* rhombohedral Al2O3 (space group #167), (11-20) face, corundum structure, 16.6 Å thick slab, O-terminated on both sides, relaxed (1×1) surface cell, cleaved between atomic planes 0.54 Å apart: r2SCAN (remark: may be a surface state) E_vac − E_HOMO 7.24 eV
* Si (space group Fd-3m), cleavage through a sheet of In on Si sites in the (111) plane, 1.95 In per nm² or 1 per 4 primitive cells of the plane, neutral cell, cut between atomic planes 2.36 Å apart, with In on the relaxed surface after cleaving: r2SCAN (remark: may depend on the slab's thickness; may be a surface state) ionization potential (IP) of the highest occupied state for the In-decorated surface 4.27 eV
* hexagonal BN (space group #194), (0001) face, layered hexagonal structure, 19.6 Å slab, relaxed in the 1×1 cell, cut between atomic planes 3.26 Å apart, with B and N outermost on both sides: r2SCAN+rVV10 (remark: may be a surface state) E_vac − E_HOMO 6.08 eV
* monoclinic Ga2O3 (space group #12), (-201) face, β-gallia-type structure, axes b < c < a, β = 104°, 18.8 Å slab, relaxed in the 1×1 cell, a corrugated cut whose sides interlock by 0.03 Å, with Ga outermost on both sides: r2SCAN (remark: may be a surface state) E_vac − E_HOMO 7.53 eV
* cubic CeO2 (space group #225), (111) face, fluorite, relaxed 1×1 slab, thickness 15.7 Å, interlayer spacing at the cut 1.57 Å, O termination on both faces: r2SCAN (remark: may be a surface state) E_vac − E_HOMO 6.58 eV
* cubic GaP (space group #216), (110) face, 19.3 Å thick slab, relaxed (1×1) surface cell, cleaved between planes 1.93 Å apart, both surfaces terminated by Ga and P: r2SCAN (remark: may be a surface state) E_vac − E_HOMO 5.53 eV
* cubic GaSb (space group #216), (110) face, 19.5 Å thick slab, relaxed (1×1) surface cell, cleaved between planes 2.17 Å apart, both surfaces terminated by Ga and Sb: r2SCAN (remark: may be a surface state) E_vac − E_HOMO 4.67 eV
* SiO2 (space group P3121), (0001) surface, α-quartz structure, 16.2 Å slab, cut between atomic planes 0.54 Å apart, with O outermost on both sides, reconstructed in a cell of 4.91 × 8.51 Å: r2SCAN (remark: may depend on the slab's thickness; the slab may have begun to change phase, so it may depend on the thickness; may be a surface state) E_vac − E_HOMO 8.84 eV